Calculated properties

* Ag₂Pd₄La [I4/mmm, #139], Ag-site In, 1 of 8 replaced: HISS density of electronic states g(E) within roughly 0.4 eV on either side of the Fermi level 0.268 states/eV per atom
* Ti2RhPtGa2 [P-6m2], neutral Ti vacancy, 36-atom cell: PBEsol density of electronic states g(E) within roughly 0.4 eV on either side of the Fermi level 0.654 states/eV per atom
* AgPt₄Te₈ [I-4m2, #119], Te-site Cl (4-fold site), 1 of 16 replaced: PBEsol density of electronic states g(E) within roughly 0.4 eV on either side of the Fermi level 0.392 states/eV per atom
* WCs₂OBr₃Cl₂ [Fmm2, #42]: SCAN+rVV10 (remark: doubtful: the average over energy may be far from the value at the Fermi level itself, and can even change the other way) density of electronic states g(E) within roughly 0.4 eV on either side of the Fermi level 0.292 states/eV per atom
* MoTa₂N₃ [Pmc2₁, #26]: HISS density of electronic states g(E) within roughly 0.4 eV on either side of the Fermi level 0.321 states/eV per atom
* 1T-NbTe₂, Nb-site Bi, dopant: Bi, 25%: HSE06+D3(BJ) (remark: doubtful) density of electronic states g(E) within roughly 0.4 eV on either side of the Fermi level 0.383 states/eV per atom
* Ir₂Nb₂Mg [P4/mbm, #127], Nb-site Ta, 1 of 12 replaced: r2SCAN density of electronic states g(E) within roughly 0.4 eV on either side of the Fermi level 0.587 states/eV per atom
* Nb5MoC3N3 [P3m1], neutral N vacancy (site 3 of 3), 48-atom cell: HSE06 density of electronic states g(E) within roughly 0.4 eV on either side of the Fermi level 0.296 states/eV per atom
* Ag₂Ca [Imma, #74], neutral vacant Ag site, simulation box of 24 atoms: HSE12 density of electronic states g(E) within roughly 0.4 eV on either side of the Fermi level 0.348 states/eV per atom
* InPd₅Ge [P4/mmm, #123]: rev-vdW-DF2 density of electronic states g(E) within roughly 0.4 eV on either side of the Fermi level 0.424 states/eV per atom
* Zr₅Ge₄ [P6₃/mcm, #193]: PBEsol density of electronic states g(E) within roughly 0.4 eV on either side of the Fermi level 0.522 states/eV per atom
* W5Mo3 [Pmm2], neutral W-on-Mo antisite (next to 4 Mo and 4 W), 32-atom cell: r2SCAN+SOC density of electronic states g(E) within roughly 0.4 eV on either side of the Fermi level 0.467 states/eV per atom
* La3Sc2Ge3 [P63/mcm], Hf substituting for Sc, 1 in 8: MS-B86bl density of electronic states g(E) within roughly 0.4 eV on either side of the Fermi level 1.013 states/eV per atom
* Ni₃Co₃Mn₂ [P4mm, #99], Co-site Cu (next to 4 Co, 4 Mn and 4 Ni), dopant: Cu, 16.7%: HSE12s (remark: doubtful: the cell isn't fully relaxed) density of electronic states g(E) within roughly 0.4 eV on either side of the Fermi level 0.289 states/eV per atom, spin polarisation in the vicinity of the Fermi level -25.26 %, total spin magnetic moment of the cell 32.78 μB, highest spin moment of any atom 4.343 μB
* Sc₆As₃PS₂ [C2/m, #12], neutral Sc interstitial, simulation box of 36 atoms: PBEsol density of electronic states g(E) within roughly 0.4 eV on either side of the Fermi level 0.412 states/eV per atom
* ZrMg₃ [P4/mmm, #123], neutral vacant Mg site (next to 12 Mg), simulation box of 48 atoms: HSE06 density of electronic states g(E) within roughly 0.4 eV on either side of the Fermi level 0.541 states/eV per atom